Calculated properties

At the HSE level, trigonal CdMg2Sb2 (P3m1) shows a calculated band gap of 0.2 eV.

At the r²SCAN level, tetragonal Ir2FeV (P4/mmm) shows a states at the Fermi level per eV per atom of its element (V 3d) of 0.77, a states at the Fermi level per eV per atom of its element (Fe 3d) of 0.85 and a states at the Fermi level per eV per atom of its element (Ir 5d) of 0.90.